DFT results

PBEsol on r2SCAN+rVV10 geometries predicts that a free-standing (110) film of 8 cation layers cut from monoclinic (P21/c) HfO2 (with 5 H2O taken up on each face per 38 Å² cell) (remark: not checked against measurements; some molecules are loosely bound and turn easily; sensitive to the arrangement of H) has a magnitude of the difference between its faces' vacuum levels of 0.01 eV.

PBEsol on r2SCAN+rVV10 geometries predicts that a slab model of the orthorhombic Pca21 ZrO$_{2}$ (110) surface (free-standing, 8 cation layers) (polar axis c, with 2 H2O taken up on each face per 37 Å² cell) (remark: not checked against measurements; sensitive to the arrangement of H) has a magnitude of the difference between its faces' vacuum levels of 0.01 eV.